At the optB88-vdW//rev-vdW-DF2 level, HCOOH(a) → CHOH(a) + O(a) on Ru(10-15) precovered with 2.2 trimethylenemethane/nm² (1.35 nm² cell, tmm: trimethylenemethane) (remark: the same calculation in rev-vdW-DF2 missed its lab check on clean surfaces' barriers; the layer has a lower arrangement that the search missed; counts from the reactant's rearranged layer; the search may have missed a lower arrangement of the layer) shows a ΔETS relative to the clean surface (gas-phase reference for both) of 0.00 eV.